Compound	Space group	Case	Theory	Remark	Result
MgLuAu2Zn2	P-3m1	-	revTPSS	-	density of states within about 0.2 eV of the Fermi energy 0.409 states/eV per atom
CuGa2AsS2	I-4m2	-1% uniaxial strain along [100]	HSE06	-	lowest zone-center optical phonon frequency (negative if imaginary) 74.17 1/cm
ordered Ba0.5Ca0.5F2	I41/amd	on the lattice of SrCaF4	HSE06+BSE	-	lowest direct exciton binding energy 1.518 eV; lowest bright exciton energy 8.288 eV; refractive index at λ = 589 nm from the Bethe–Salpeter equation 1.585
SrCdSi	I-4m2	-	TM	-	computed bandgap energy 0.00 eV
Au3Si	Pmm2	-	LDA	-	density of states within about 0.2 eV of the Fermi energy 0.295 states/eV per atom; Fermi velocity averaged over the Fermi surface 9.405 10⁵ m/s
ordered Sn0.5Ge0.5	Cm	-	LAK	-	density of states within about 0.2 eV of the Fermi energy 0.357 states/eV per atom; Fermi velocity averaged over the Fermi surface 6.324 10⁵ m/s
NbMoNi4Si6	Pm	-	r2SCAN	-	ρ_calc 5.927 g/cm3; average nearest-neighbour interatomic distance 2.323 Å; a-axis lattice constant 6.545 Å; b lattice parameter 3.772 Å; c-axis lattice parameter 7.065 Å; angle β between the conventional lattice vectors a and c 108.0 deg
HfPdNiGa	F-43m	-	r2SCAN	-	volume 15.0 A^3/atom
Hf2TiRuN4	P2/m	-	r2SCAN+SOC	-	enthalpy of formation -1.29 eV/atom
YPt2Cu	I4/mmm	-	PET-OMAD-S (machine-learned potential)	-	shear modulus (VRH average) 44.16 GPa; polycrystalline Young's modulus (Hill) 120.7 GPa; elastic constant C11 177.3 GPa; elastic constant C12 137.9 GPa; elastic constant C13 130.0 GPa; elastic constant C33 214.0 GPa
ZrCo2P2	P-3m1	+3% uniaxial strain along [11-20]	LAK	-	density of states within about 0.2 eV of the Fermi energy 0.807 states/eV per atom
ordered Al0.25In0.75	P63/mmc	-	PET-MAD-S 1.6 (machine-learned potential)	doubtful: the cell and its end members may not have kept one structure	enthalpy of mixing ΔH_mix with respect to pure P63/mmc aluminum and P63/mmc indium 123.6 meV per atom
AlGaSe3	Cc	-	r2SCAN	-	average ε∞ 5.064; static refractive index n(0) averaged over directions 2.250
CaMo2O5	P21/m	+1.5% biaxial strain in the (100) plane	r2SCAN+SOC	-	density of states within about 0.4 eV of the Fermi energy 0.418 states/eV per atom
ordered Ge0.125Si0.875	Cm	-0.8% biaxial strain in the (001) plane	r2SCAN	without LO-TO splitting	highest phonon wavenumber at q = 0 (without LO–TO splitting) 517 1/cm
ScInAl2N4	C2/m	+0.8% biaxial strain in the (100) plane	r2SCAN	-	strain energy 2.060 meV per atom; mean biaxial stress (tension positive) 4.330 GPa